## (10-10)-oriented GaAl2C surface (P6_3/mmc), d_slab = 13.2 Å
GAM results
remark: doubtful: it includes the strain energy of another functional's geometry
surface energy: 1.9 J/m²